Sn<sub>2</sub>InAu (R3m, #160), (11-20) surface plane, 8.7 Å thick layer / rMS-RPBEl (remark: doubtful) / N(E) within ~0.2 eV of E<sub>F</sub>: 0.396 states/eV per atom